First-principles data

Al$_{2}$O$_{3}$/Al$_{0.25}$Ga$_{0.75}$N(0001) interface with a nearby oxygen vacancy, 1.1 Å into the amorphous Al2O3 from interface 2, the N face, (000-1), of Al0.25Ga0.75N against Al2O3, at a site bonded to 3 Al by HSE06 (remark: one site in one model; a metastable level; a nearby site is lower; a lower state of another sort isn't counted; the defect moves or rebonds away from this site; a lower structure may be missing; this method missed its lab check) → transition level above valence band of Al0.25Ga0.75N (+2/+1) 1.93 eV, transition level below conduction band of Al0.25Ga0.75N (+2/+1) 1.78 eV, transition level above valence band of amorphous Al2O3 (+2/+1) 2.87 eV, transition level below conduction band of amorphous Al2O3 (+2/+1) 2.57 eV
V_N near the Si$_{3}$N$_{4}$/Al$_{0.25}$Ga$_{0.75}$N interface on the polar faces of Al$_{0.25}$Ga$_{0.75}$N, 4.0 Å into the amorphous Si3N4 from interface 2, the N face, (000-1), of Al0.25Ga0.75N against Si3N4, at a site bonded to 3 Si by TASK (remark: one site in one model; a metastable level in HSE06; the same calculation in HSE06 missed its lab check) → transition level above valence band of Al0.25Ga0.75N (+2/+1) 1.01 eV, transition level above valence band of Al0.25Ga0.75N (+1/0) 3.66 eV